According to PBEsol, Ge2SeTe(010) in Cm (6.1 Å film) has a surface energy γ of 0.45 J/m2.
According to vdW-DF3-opt2, In4Cu5Ni3(10-10) in P-3m1 (11.1 Å film) (remark: doubtful: it includes the strain energy of another functional's geometry) has a surface energy γ of 1.33 J/m2.
At the PBEsol level, the (110) surface of CuBO2 in I-42d (6.1 Å film) shows a surface energy γ of 0.49 J/m2.
At the HSE06 level, AuKTe2(100) in P4/mbm (12.1 Å film) shows a surface energy γ of 0.12 J/m2.
According to EAM (force field), Al5Co2(11-20) in R-3m (4.1 Å film) has a surface energy γ of 1.37 J/m2.
At the r²SCAN level, the (100) surface of Ta2Co2Al in P4/mbm (6.8 Å film) shows a surface energy γ of 2.81 J/m2.
According to PBEsol, HgAsP(11-20) in P3m1 (10.5 Å film) has a surface energy γ of 0.53 J/m2.
At the HISS level, the (11-20) surface of CdInAsS in R3m (6.3 Å film) (remark: doubtful: it includes the strain energy of another functional's geometry) shows a surface energy γ of 0.55 J/m2.
At the PBEsol level, Fe3Ti2Sb2(11-20) in R3m (10.4 Å film) shows a surface energy γ of 2.04 J/m2.
According to WC, the (11-20) surface of Ba2Pt6AlP in R-3m (6.5 Å film) (remark: doubtful: it includes the strain energy of another functional's geometry) has a surface energy γ of 1.24 J/m2.
At the PBEsol level, BiCa2F(110) in P2_1/c (10.6 Å film) shows a surface energy γ of 0.64 J/m2.
According to PBEsol, AlGaCo2(110) in Fm-3m (6.0 Å film) has a surface energy γ of 2.13 J/m2.
According to r²SCAN+D3(BJ)-ATM, the (11-20) surface of MgCd2HgTe4 in R3m (11.5 Å film) (remark: doubtful: it includes the strain energy of another functional's geometry) has a surface energy γ of 0.35 J/m2.
At the HSE06 level, the (010) surface of Ti3MoC4 in C2/m (6.1 Å film) (remark: doubtful: it includes the strain energy of another functional's geometry) shows a surface energy γ of 3.56 J/m2.
At the r²SCAN+SOC level, ZnZrHfMg(110) in P4mm (4.4 Å film) shows a surface energy γ of 1.46 J/m2.
According to PBEsol, In3Se2S2(110) in C2/m (14.8 Å film) has a surface energy γ of 0.44 J/m2.
According to r²SCAN+rVV10, SnCdNaKS4(100) in I-4 (17.4 Å film) has a surface energy γ of 0.45 J/m2.
According to vdW-DF2, AlFeMnV(110) in F-43m (6.0 Å film) (remark: doubtful: it includes the strain energy of another functional's geometry) has a surface energy γ of 1.95 J/m2.
According to PBEsol, the (11-20) surface of BaTa2O6 in P-31m (5.3 Å film) has a surface energy γ of 0.71 J/m2.
At the r²SCAN+D3(BJ) level, the (100) surface of aluminum antimonide (AlSb) in P4_2/mnm (11.2 Å film) shows a surface energy γ of 0.52 J/m2.
According to r²SCAN, Ga2Ni4Y2Sr(110) in C2/m (7.6 Å film) has a surface energy γ of 1.44 J/m2.
According to r²SCAN, scheelite lutetium niobate(001) (8.1 Å film) has a surface energy γ of 1.03 J/m2.
According to HSE06, the (100) surface of ZrMnPt2 in I4/mmm (10.0 Å film) (remark: doubtful: it includes the strain energy of another functional's geometry) has a surface energy γ of 1.70 J/m2.
At the LDA level, the (001) surface of CaLa2Zn in Immm (12.3 Å film) (remark: doubtful: it includes the strain energy of another functional's geometry) shows a surface energy γ of 1.15 J/m2.
According to r²SCAN+rVV10, the (010) surface of CoZnSn in Ama2 (8.1 Å film) (remark: doubtful: the cells may be in different spin or electronic states, so their differences needn't come from the stated change) has a surface energy γ of 1.26 J/m2.
At the r²SCAN+SOC level, InSc2Mg(110) in Pmmm (5.2 Å film) shows a surface energy γ of 1.15 J/m2.
At the LDA level, ZrCaP(100) in P4/nmm (14.4 Å film) (remark: doubtful: it includes the strain energy of another functional's geometry) shows a surface energy γ of 1.43 J/m2.
At the PBEsol level, the (10-10) surface of Sc3PdAl3Si2 in P-62m (22.8 Å film) shows a surface energy γ of 1.54 J/m2.
According to PET-OMat-S (machine-learned potential), the (110) surface of SrFeN2 in P21/c (8.8 Å film) has a surface energy γ of 0.77 J/m2.
According to HSE06, the (11-20) surface of RbAuTe in P63/mmc (9.4 Å film) (remark: doubtful: it includes the strain energy of another functional's geometry) has a surface energy γ of 0.15 J/m2.
According to vdW-DF, La2Mg(001) in Cmcm (5.7 Å film) (remark: doubtful: it includes the strain energy of another functional's geometry) has a surface energy γ of 0.80 J/m2.
At the r²SCAN+D3(BJ) level, AgCsS3(010) in C2/c (12.9 Å film) shows a surface energy γ of 0.32 J/m2.